First-principles data

Compound & Symmetry & Functional & Remark & Energy of mixing from Ta2O5 and Nb2O5 in the Pbam structure [meV/atom] \\
\hline
ordered Ta0.5Nb1.5O5 & Pm & HSE06 & doubtful: it includes the strain energy of another functional's geometry & 0.885 \\